First-principles data

When an O atom (in C4H8O; bonded to C, and to Si of the surface; accepting an H bond from O) of reacted butanal (inserted into a surface Si-O bond) on amorphous SiO<sub>2</sub> with 4.1 OH groups/nm² (coverage 0.69 per nm²) is calculated with r2SCAN ΔSCF on r2SCAN+rVV10 geometries (remark: its lab check passed, but had no case like this; one small patch, and a learned potential made the glass; the surface is metastable, as it has a lower form; other products may be lower), the O 1s core-electron binding energy (CEBE) from the adsorbate-free substrate's vacuum level on a scale anchored to one measured line is 538.45 eV, the ΔE<sub>B</sub>(O 1s) relative to the substrate line is 0.24 eV, the O 1s BE shift from the substrate line (initial-state part only) is 0.41 eV and the final-state component of the O 1s CLS (referenced to the substrate line) is -0.17 eV.